Calculated properties

An O atom (bonded to 2 Hf at 1.94 to 1.99 Å with an angle of 110°; 0.0 Å from the defect's centre; 1.2 Å into the amorphous HfO2 from the interface) at an O dangling bond (backed by two Hf) (charge -1; 1.2 Å into the amorphous HfO2 from the interface) in a stack of a-HfO2/ML-WS2 was studied in HSE06 ΔSCF on HSE06+D3(BJ) geometries (remark: atoms' shifts narrowly missed their lab check; one small model of the interface), where its XPS binding-energy shift of O 1s from the same atom's defect-free value equals -2.56 eV.